Cu3 Ti1 (Pm$\bar{3}$m)
functional: HISS
remark: doubtful
atomic volume: 13.9 Å^3/atom